{"formula": "ordered Ga0.625Al0.375As", "sg": "R3m", "xc": "r²SCAN", "unit-cell parameter a [angstrom]": 4.011, "c-axis length [angstrom]": 78.57}